DFT results

Q: What does ωB97M-V/SMD//B3LYP-D4 give for the hydrolytic cleavage in water, aided by HF, of the silicon–fluorine bond of fluorinated SiO2 modeled as a Si(OSiH3)3–F cluster (3 further explicit waters, etchant at 1 mol/L, associative path) (remark: this method missed its lab check)?
A: The ΔG(separated reactants → reactant complex) at 25 °C is 24.8 kJ mol⁻¹, the Gibbs free energy of the intermediate (adduct) relative to the separated reactants at 25 °C is 68.2 kJ mol⁻¹, the Gibbs energy at 25 °C of the second transition state, where the silicon–fluorine bond breaks, referenced to infinitely separated reactants is 81.2 kJ mol⁻¹ and the ΔG(separated reactants → product complex) at 25 °C is 46.9 kJ mol⁻¹.

Task: estimate the ωB97M-V/C-PCM//B3LYP-D4 result for Si-O bond breaking by H3PO4(aq) in a cluster model of HSQ (SiH(OH)2-OSiH3) (3 further explicit waters, etchant at 1 mol/L, associative path) (remark: this method missed its lab check).
Answer: ΔG(separated reactants → reactant complex) at 25 °C 12.1 kJ mol⁻¹, G(TS1) − G(separated reactants) for Si–O formation at 25 °C 47.2 kJ mol⁻¹, ΔG(INT1, adduct) at 25 °C relative to separated reactants 41.1 kJ mol⁻¹, relative Gibbs energy of TS2 (hydrogen transfer, 25 °C, separated reactants as zero) 68.1 kJ mol⁻¹, Gibbs free energy of the second intermediate (adduct) relative to the separated reactants at 25 °C 61.7 kJ mol⁻¹ and Gibbs energy ΔG of the Si–O bond-breaking transition state TS3 at 25 °C referenced to infinitely separated reactants 63.0 kJ mol⁻¹

Task: estimate the PBE0-D3(BJ)/SMD//B3LYP-D4 result for the aqueous cleavage of the B-O bond of [B(OH)F2-OSiH3]⁻ (a cluster model of borosilicate glass) by HF (3 further explicit waters, etchant at 1 mol/L, dissociative path) (remark: this method missed its lab check).
Answer: ΔG(separated reactants → reactant complex) at 25 °C 12.1 kJ mol⁻¹, Gibbs energy of the first transition state relative to the separated reactants (B-O breaks and H transfer, 25 °C) 68.5 kJ/mol, relative Gibbs free energy of the intermediate at 25 °C (bond broken and not replaced, separated reactants = 0) 62.5 kJ mol⁻¹ and ΔG(separated reactants → product complex) at 25 °C -0.7 kJ mol⁻¹

Task: estimate the ωB97M-V/C-PCM//B3LYP-D4 result for the aqueous cleavage of the Ge-N bond of Ge(OH)3-NHGeH3 (a cluster model of germanium oxynitride) by HF with H3O⁺ (3 further explicit waters, etchant at 1 mol/L, its parts already together, associative path) (remark: this method missed its lab check).
Answer: ΔG(separated reactants → reactant complex) at 25 °C -11.1 kJ mol⁻¹, Gibbs free energy of the first transition state (Ge-F bond formation and H transfer) relative to the separated reactants at 25 °C -20.1 kJ mol⁻¹, Gibbs free energy of the intermediate (adduct) relative to the separated reactants at 25 °C -44.2 kJ mol⁻¹, Gibbs energy at 25 °C of the second transition state, where the germanium–nitrogen bond breaks, referenced to infinitely separated reactants 17.5 kJ mol⁻¹ and ΔG(separated reactants → product complex) at 25 °C -62.1 kJ mol⁻¹

Task: estimate the r²SCAN-D4/SMD//B3LYP-D4 result for neutral hydrolysis of the Si–C bond of the SiC or SiCO model cluster Si(OH)3-C(SiH3)3 in water (3 further explicit waters, in pure water, direct path with no adduct) (remark: this method missed its lab check).
Answer: ΔG(separated reactants → reactant complex) at 25 °C 3.4 kJ mol⁻¹, Gibbs energy of the transition state relative to the separated reactants (Si-O forms, Si-C breaks and 4 H transfers, 25 °C) 108.8 kJ/mol and ΔG(separated reactants → product complex) at 25 °C -64.2 kJ mol⁻¹

Task: estimate the ωB97M-V/SMD//B3LYP-D4 result for the aqueous cleavage of the Si-Ge bond of Si(GeH3)(OH)2-GeH3 (a cluster model of SiGe) by HF2⁻ (3 further explicit waters, etchant at 1 mol/L, associative path) (remark: this method missed its lab check).
Answer: ΔG(separated reactants → reactant complex) at 25 °C 15.8 kJ mol⁻¹, G(TS1) − G(separated reactants) for Si–F formation at 25 °C 50.9 kJ mol⁻¹, ΔG(INT1, adduct) at 25 °C relative to separated reactants 33.3 kJ mol⁻¹, Gibbs energy at 25 °C of the second transition state, where the silicon–germanium bond breaks, referenced to infinitely separated reactants 37.0 kJ mol⁻¹, ΔG(IM2) relative to isolated reactants (bond cleaved, new group on central atom, T = 25 °C) 15.0 kJ mol⁻¹ and ΔG‡ for H transfer via TS3 measured from the separated reactants at 25 °C 34.0 kJ mol⁻¹

Task: estimate the ωB97M-V/C-PCM//B3LYP-D4 result for F⁻-mediated splitting of Si(OH)3-NHSi(CH3)3 (SiCN model cluster) at its Si–N bond under aqueous conditions (3 further explicit waters, etchant at 1 mol/L, associative path) (remark: this method missed its lab check).
Answer: ΔG(separated reactants → reactant complex) at 25 °C 14.3 kJ mol⁻¹, ΔG(INT1, adduct) at 25 °C relative to separated reactants 37.8 kJ mol⁻¹, relative Gibbs energy of TS2 (hydrogen transfer, 25 °C, separated reactants as zero) 67.1 kJ mol⁻¹, Gibbs free energy of the second intermediate (adduct) relative to the separated reactants at 25 °C 57.5 kJ mol⁻¹, ΔG‡ for H transfer via TS3 measured from the separated reactants at 25 °C 59.9 kJ mol⁻¹ and ΔG(separated reactants → adduct IM3) at 25 °C 47.6 kJ mol⁻¹

Q: What does ωB97M-V/SMD//B3LYP-D4 give for Si–N bond cleavage by HF together with H3O⁺ in the silicon nitride cluster model Si(NHSiH3)2(NH2)-NH2 in aqueous solution (3 further explicit waters, etchant at 1 mol/L, its parts already together, associative path) (remark: this method missed its lab check)?
A: The ΔG(separated reactants → reactant complex) at 25 °C is -25.1 kJ mol⁻¹, the Gibbs energy change at 25 °C on going from the separated reactants to transition state 1 (Si-F formation accompanied by 2 H transfers) is -15.2 kJ mol⁻¹, the ΔG(INT1, adduct) at 25 °C relative to separated reactants is -56.9 kJ mol⁻¹, the Gibbs free energy of the second intermediate (adduct) relative to the separated reactants at 25 °C is -103.1 kJ mol⁻¹ and the ΔG(separated reactants → product complex) at 25 °C is -155.6 kJ mol⁻¹.

Q: What does PBE0-D3(BJ)/SMD//B3LYP-D4 give for the Si–Si bond-breaking reaction of NH4⁺/F⁻ with Si(SiH3)2(OH)-SiH3, a cluster model for silicon, in water (3 further explicit waters, etchant at 1 mol/L, its parts already together, associative path) (remark: this method missed its lab check)?
A: The ΔG(separated reactants → reactant complex) at 25 °C is 13.5 kJ mol⁻¹, the G(TS1) − G(separated reactants) for Si–F formation at 25 °C is 54.9 kJ mol⁻¹, the ΔG(INT1, adduct) at 25 °C relative to separated reactants is 44.9 kJ mol⁻¹, the ΔG(IM2) relative to isolated reactants (bond cleaved, new group on central atom, T = 25 °C) is 69.9 kJ mol⁻¹ and the ΔG(separated reactants → product complex) at 25 °C is -46.0 kJ mol⁻¹.

Q: What does LC-ωPBE-D3(BJ)/SMD//B3LYP-D4 give for the aqueous cleavage of the Si-O bond of SiF3-OSi(NH2)3 (a cluster model of silicon oxynitride) by OH⁻ (3 further explicit waters, etchant at 1 mol/L, associative path) (remark: this method missed its lab check)?
A: The ΔG(separated reactants → reactant complex) at 25 °C is 39.1 kJ mol⁻¹, the ΔG(INT1, adduct) at 25 °C relative to separated reactants is 17.7 kJ mol⁻¹, the Gibbs free energy of the second intermediate (adduct) relative to the separated reactants at 25 °C is -66.9 kJ mol⁻¹, the ΔG(separated reactants → adduct IM3) at 25 °C is -30.4 kJ mol⁻¹, the G(INT4, adduct) − G(separated reactants) at 25 °C is -44.9 kJ mol⁻¹ and the Gibbs energy change from the separated reactants to the fifth transition state (Si–O bond rupture) at 25 °C is -10.9 kJ mol⁻¹.

Q: What does ωB97M-V/SMD//B3LYP-D4 give for the aqueous cleavage of the Sn-O bond of Sn(OH)3-OGa(OH)2(H2O) (a cluster model of an oxide of In, Ga, Zn or Sn, such as IGZO or ITO) by H3PO4 (3 further explicit waters, etchant at 1 mol/L, a path on which the metal first binds the new group) (remark: this method missed its lab check; includes the metal's uptake of water; the metal may hold too few waters; forms with a further bridge, which can be much lower, were left out)?
A: The ΔG(separated reactants → reactant complex) at 25 °C is -35.6 kJ mol⁻¹, the G(TS1) − G(separated reactants) for Sn–O formation at 25 °C is -33.1 kJ mol⁻¹, the free energy of intermediate 1 (bond not yet cleaved, new ligand other than water bound to the metal) at 25 °C with respect to the separated reactants is -55.0 kJ mol⁻¹, the G_rel of the 2nd TS (2 H transfers, T = 25 °C, zero at isolated reactants) is -51.9 kJ mol⁻¹, the G_rel of intermediate 2 after coordination of a new non-water ligand to the metal and before bond cleavage (25 °C, reference: separated reactants) is -95.5 kJ mol⁻¹ and the Gibbs energy of the third activated complex (Sn-O bond forming) minus the summed Gibbs energies of the individual reactants at 25 °C is -68.2 kJ mol⁻¹.

Q: What does ωB97M-V/SMD//B3LYP-D4 give for the aqueous cleavage of the Si-O bond of Si(OSiH3)(OH)2-OSiH3 (a cluster model of SiO2) by HF (1 further explicit water, etchant at 1 mol/L, associative path) (remark: this method missed its lab check)?
A: The ΔG(separated reactants → reactant complex) at 25 °C is 21.9 kJ mol⁻¹, the Gibbs energy change at 25 °C on going from the separated reactants to transition state 1 (Si-F formation accompanied by 2 H transfers) is 77.7 kJ mol⁻¹, the ΔG(INT1, adduct) at 25 °C relative to separated reactants is 23.8 kJ mol⁻¹, the G_rel of the 2nd TS (2 H transfers, T = 25 °C, zero at isolated reactants) is 68.2 kJ mol⁻¹, the Gibbs free energy of the second intermediate (adduct) relative to the separated reactants at 25 °C is 39.6 kJ mol⁻¹ and the ΔG(separated reactants → product complex) at 25 °C is 11.9 kJ mol⁻¹.

Q: What does DLPNO-CCSD(T)/CBS//B3LYP-D4 plus ωB97M-V/SMD solvation give for the aqueous cleavage of the Si-H bond of Si(BH3⁻)(SiH3)(OH)-H (a cluster model of silicon with boron) by F⁻ (3 further explicit waters, etchant at 1 mol/L, associative path) (remark: this method missed its lab check; continuum solvation is poor at so high a charge)?
A: The ΔG(separated reactants → reactant complex) at 25 °C is 25.9 kJ mol⁻¹, the G(TS1) − G(separated reactants) for Si–F formation at 25 °C is 114.8 kJ mol⁻¹, the Gibbs free energy of the intermediate (adduct) relative to the separated reactants at 25 °C is 98.5 kJ mol⁻¹, the Gibbs energy ΔG of the second TS (silicon–hydrogen bond cleavage and 2 hydrogen transfers) relative to the separate reactants at 25 °C is 116.6 kJ mol⁻¹ and the ΔG(separated reactants → product complex) at 25 °C is -27.3 kJ mol⁻¹.

Q: What does r²SCAN-D4/SMD//B3LYP-D4 give for Ge-Ge scission by OH⁻(aq) (Ge model cluster: GeH2F-GeH3) (3 further explicit waters, etchant at 1 mol/L, associative path) (remark: this method missed its lab check)?
A: The ΔG(separated reactants → reactant complex) at 25 °C is 32.1 kJ mol⁻¹, the ΔG(INT1, adduct) at 25 °C relative to separated reactants is -4.5 kJ mol⁻¹, the ΔG(IM2) relative to isolated reactants (bond cleaved, new group on central atom, T = 25 °C) is 55.9 kJ mol⁻¹, the ΔG‡ for H transfer via TS3 measured from the separated reactants at 25 °C is 63.3 kJ mol⁻¹ and the ΔG(separated reactants → product complex) at 25 °C is -9.4 kJ mol⁻¹.

Q: What does PBE0-D3(BJ)/SMD//B3LYP-D4 give for the aqueous cleavage of the Si-H bond of SiH-H on an edge of a ten-atom cage cut from silicon and capped with H, as on a (100) face (a cluster model of silicon) by water (3 further explicit waters, in pure water, direct path with no adduct) (remark: this method missed its lab check)?
A: The ΔG(separated reactants → reactant complex) at 25 °C is 18.5 kJ mol⁻¹, the activation free energy ΔG‡ for Si–H scission with Si–O bond formation and 4 H transfers at 25 °C (referenced to infinitely separated reactants) is 119.8 kJ mol⁻¹ and the ΔG(separated reactants → product complex) at 25 °C is -27.8 kJ mol⁻¹.

Q: What does LC-ωPBE-D3(BJ)/SMD//B3LYP-D4 give for the aqueous cleavage of the Si-Si bond of SiH2(OH)-SiH2OH (a cluster model of silicon) by F⁻ (3 further explicit waters, etchant at 1 mol/L, associative path) (remark: this method missed its lab check)?
A: The ΔG(separated reactants → reactant complex) at 25 °C is 16.0 kJ mol⁻¹, the G(TS1) − G(separated reactants) for Si–F formation at 25 °C is 41.7 kJ mol⁻¹, the ΔG(INT1, adduct) at 25 °C relative to separated reactants is 32.8 kJ mol⁻¹, the ΔG‡ of TS2 (Si–Si scission, 25 °C) measured from the separated reactants is 85.5 kJ mol⁻¹, the ΔG(IM2) relative to isolated reactants (bond cleaved, new group on central atom, T = 25 °C) is 75.2 kJ mol⁻¹ and the ΔG(separated reactants → product complex) at 25 °C is -74.1 kJ mol⁻¹.